Within r²SCAN, AlRuSc2 in Fm-3m, No. 225 is found to have a density of states within about 0.2 eV of the Fermi level of 0.524 states/eV per atom, a mean Fermi velocity of 4.808 10⁵ m/s, a shear modulus (Hill average) of 46.59 GPa, a Young's modulus (Hill average) of 123.6 GPa, an elastic constant C11 of 160.1 GPa and an elastic constant C12 of 97.66 GPa.
Within HSE, Hf2OTi2 in P4/mmm, No. 123 (-1% uniaxial strain along [110]) is found to have a density of states within about 0.2 eV of the Fermi level of 0.508 states/eV per atom, an energy relative to the unstrained cell of 1.286 meV/atom and a uniaxial stress, positive in tension of -2.460 GPa.
Within SCAN, HfMoRhTa in P4mm, No. 99 (on the lattice of TaNbMoRh) is found to have a density of states within about 0.2 eV of the Fermi level of 0.449 states/eV per atom.
LaMnPb in P4/nmm, No. 129 was studied in PBEsol+SOC (remark: not the ground state), where its density of states within about 0.2 eV of the Fermi level equals 0.935 states/eV per atom, its largest spin moment on one atom equals 3.569 μB and its largest orbital moment on one atom, in size equals 0.033 μB.
Within LDA, GaMgZr2 in P4/mmm, No. 123 is found to have a density of states within about 0.2 eV of the Fermi level of 0.739 states/eV per atom.
Within r2SCAN-L, GaRuZr in Imma, No. 74 is found to have a density of states within about 0.2 eV of the Fermi level of 0.998 states/eV per atom.
CeSH in P63/mmc was studied in WC, where its density of states within about 0.2 eV of the Fermi level equals 1.970 states/eV per atom, its spin polarisation near the Fermi level equals 88.32 % and its largest spin moment on one atom equals 0.844 μB.
Cu3Si2 in R-3m, No. 166 (+3.38% shear strain between [0001] and [1-100]) was studied in optB88-vdW, where its density of states within about 0.2 eV of the Fermi level equals 0.271 states/eV per atom.
Sc2TiTe4 in Cmmm was studied in r²SCAN, where its density of states within about 0.2 eV of the Fermi level equals 0.454 states/eV per atom, its spin polarisation near the Fermi level equals 55.36 % and its largest spin moment on one atom equals 1.206 μB.
Within LDA, Al2PtRhTi2 in P-6m2, No. 187 is found to have a density of states within about 0.2 eV of the Fermi level of 0.520 states/eV per atom.
Within SOGGA, NbSi in Cmcm, No. 63 (on the lattice of ZrSi) is found to have a density of states within about 0.2 eV of the Fermi level of 0.628 states/eV per atom and a mean Fermi velocity of 4.643 10⁵ m/s.
Co2CuTi3 in P4/mmm, No. 123 (-1.5% biaxial strain in the (001) plane) was studied in LDA, where its density of states within about 0.2 eV of the Fermi level equals 1.318 states/eV per atom and its largest spin moment on one atom equals 0.000 μB.
Within optB88-vdW, PtTe in R-3m, No. 166 is found to have a density of states within about 0.2 eV of the Fermi level of 0.525 states/eV per atom and a mean Fermi velocity of 6.996 10⁵ m/s.
Within OFR2, AsTeY2 in R-3m, No. 166 (on the lattice of Sc2AsTe) is found to have a density of states within about 0.2 eV of the Fermi level of 0.317 states/eV per atom and a mean Fermi velocity of 7.218 10⁵ m/s.
Within BEEF-vdW, Ni2Si2Y in I4/mmm, No. 139 is found to have a density of states within about 0.2 eV of the Fermi level of 0.625 states/eV per atom.
Co2IrSi3 in P4/mmm, No. 123 was studied in GGA-PBEsol, where its density of states within about 0.2 eV of the Fermi level equals 0.703 states/eV per atom, its shear modulus (Hill average) equals 56.30 GPa, its Young's modulus (Hill average) equals 156.9 GPa, its elastic constant C11 equals 305.0 GPa, its elastic constant C12 equals 204.0 GPa and its elastic constant C13 equals 225.8 GPa.
Within LDA, Cu2GeHgSSeTe2 in Cm, No. 8 (+1.2% uniaxial strain along [001]) is found to have a density of states within about 0.2 eV of the Fermi level of 0.102 states/eV per atom, an energy relative to the unstrained cell of 0.783 meV/atom and a uniaxial stress, positive in tension of 0.851 GPa.
Within r2SCAN+rVV10, α-O4Sr2V (+3% biaxial strain in the (001) plane, other dimensions held) is found to have a density of states within about 0.2 eV of the Fermi level of 0.423 states/eV per atom, a spin polarisation near the Fermi level of 99.86 % and a largest spin moment on one atom of 1.005 μB.
Fe2GdSi2 in I4/mmm, No. 139 was studied in TM, where its density of states within about 0.2 eV of the Fermi level equals 0.907 states/eV per atom, its spin polarisation near the Fermi level equals 5.36 % and its largest spin moment on one atom equals 6.802 μB.
Within GGA-PBEsol, FeMnO3 in R-3, No. 148 is found to have a density of states within about 0.2 eV of the Fermi level of 0.346 states/eV per atom, a spin polarisation near the Fermi level of -97.83 %, a shear modulus (Hill average) of 73.10 GPa, a Young's modulus (Hill average) of 193.5 GPa, an elastic constant C11 of 297.9 GPa and an elastic constant C12 of 109.2 GPa.
Ga2ZnZr in P4/mmm, No. 123 was studied in vdW-DF2, where its density of states within about 0.2 eV of the Fermi level equals 0.336 states/eV per atom and its mean Fermi velocity equals 7.029 10⁵ m/s.
BaGePRu2 in I4mm, No. 107 was studied in SCAN, where its density of states within about 0.2 eV of the Fermi level equals 0.414 states/eV per atom.
NZr in P-62m, No. 189 was studied in GGA-PBEsol, where its density of states within about 0.2 eV of the Fermi level equals 0.701 states/eV per atom.
Sb2Sc3 in R-3m, No. 166 (on the lattice of Sc3Bi2) was studied in r2SCAN-L, where its density of states within about 0.2 eV of the Fermi level equals 1.056 states/eV per atom.
Within HSE12, RhTa in P4/mmm, No. 123 (on the lattice of VRh) is found to have a density of states within about 0.2 eV of the Fermi level of 0.481 states/eV per atom and a mean Fermi velocity of 9.383 10⁵ m/s.
Within r²SCAN, Al3CLa2 in Imm2, No. 44 is found to have a density of states within about 0.2 eV of the Fermi level of 0.437 states/eV per atom.
WZr3 in Pm-3n, No. 223 was studied in WC, where its density of states within about 0.2 eV of the Fermi level equals 1.606 states/eV per atom.
Within PBEsol+SOC, CoZr5 in P4/mmm, No. 123 is found to have a density of states within about 0.2 eV of the Fermi level of 1.125 states/eV per atom.
BaLa in P-3m1, No. 164 (on the lattice of BaSr) was studied in HSE, where its density of states within about 0.2 eV of the Fermi level equals 1.583 states/eV per atom.
Within GGA-PBEsol, PSi2Zr6 in P-62m, No. 189 is found to have a density of states within about 0.2 eV of the Fermi level of 0.329 states/eV per atom, a shear modulus (Hill average) of 81.43 GPa, a Young's modulus (Hill average) of 205.1 GPa, an elastic constant C11 of 250.9 GPa, an elastic constant C12 of 87.19 GPa and an elastic constant C13 of 97.92 GPa.
Within HSE, CoRhTa2 in P4/mmm, No. 123 is found to have a density of states within about 0.2 eV of the Fermi level of 0.707 states/eV per atom, a shear modulus (Hill average) of 69.17 GPa, a Young's modulus (Hill average) of 190.1 GPa, an elastic constant C11 of 348.7 GPa, an elastic constant C12 of 211.7 GPa and an elastic constant C13 of 184.2 GPa.
Rh3Y2Zr in P-3m1, No. 164 was studied in r2SCAN+SOC, where its density of states within about 0.2 eV of the Fermi level equals 0.595 states/eV per atom.